Computed values

DFT-HSE06 gives Cu₂SiTe₃ (Imm2, orthorhombic) an average volume per atom of 26.3 A^3/atom.